First-principles data

| Compound | Space group | System | Theory | Remark | Result |
|---|---|---|---|---|---|
| tetragonal GeO2 | - | germanium–oxygen divacancy | HSE06 | v_Ge–v_O(+2) can rearrange into a lower defect; the host may rearrange around v_Ge–v_O(+2); a lower state of v_Ge–v_O(+2) may be missing; v_Ge–v_O can rearrange into a lower defect; shallow levels aren't counted | highest stable charge state 2 e |
| spinel ZnFe2O4 | Fd-3m | - | r²SCAN+U | - | net spin moment 0.00 μB per atom |